Calculated properties

According to r2SCAN+D3(BJ)-ATM, C4H6N4O3S2 (space group P-1) (at 2 GPa) (remark: doubtful: the cell isn't fully relaxed) has a m_e* of 2.63 m_e. According to r2SCAN meta-GGA, MnFe (space group Cmmm) (remark: doubtful: it relaxed to a cell whose proportions differ from the given one's by over 8%) has a D(E) averaged from about 0.2 eV below to about 0.2 eV above E_F of 0.666 states/eV per atom, a spin polarisation in the vicinity of the Fermi level of -10.36 %, a Voigt–Reuss–Hill shear modulus of 56.50 GPa, an E_Hill of 143.5 GPa, a maximum local spin moment of 3.534 μB and a ν_H of 0.270. At the r2SCAN meta-GGA level, Pb5Si3Ge2 (space group Cm) shows a density ρ of 6.928 g/cm^3, a ⟨d_NN⟩ of 2.567 angstrom, a cell parameter a of 23.17 angstrom, a unit-cell edge length b of 4.140 angstrom, a cell parameter along the c axis of 6.568 angstrom and a β (conventional cell) of 105.7 degrees. At the MS0 level, NaAg3HfS4 (space group Imm2) shows a m_e* of 0.39 m_e. According to PET-OMAD-S (machine-learned potential), BaYNaTe3 (space group Cmcm) (on the lattice of BaYAgTe3) has a bulk elastic modulus of 40 GPa. According to HSE06 hybrid DFT, wurtzite zinc polonide (+3% biaxial strain in the (0001) plane, other dimensions held) has a calculated bandgap of 0.24 eV. At the r2SCAN meta-GGA level, a sheet of Al2TeSe shows an in-plane ⟨Y_2D⟩ of 68.14 N/m. At the r2SCAN+rVV10 level, C3H5NO2 (space group P-1) (remark: doubtful: it includes the strain energy of another functional's geometry) shows a formation energy of -0.51 eV atom⁻¹. At the GGA-PBEsol level, NaCuHgSnTe4 (space group I-4) shows a D(E) averaged from about 0.2 eV below to about 0.2 eV above E_F of 0.093 states/eV per atom. According to HSE06 hybrid DFT, Mo2Re2S3Te5 (space group P3m1) (at 1.5 GPa) has a calculated bandgap of 0.00 eV. According to PET-OMat-S (machine-learned potential), Ir2Co8Ni (space group C2/m) has a formation energy of 0.03 eV atom⁻¹. According to MACE-MPA-0 (machine-learned potential), Cd4HgS5 (space group R-3m) has a lowest optical phonon frequency at Γ (imaginary shown as negative) of -71.73 cm^-1.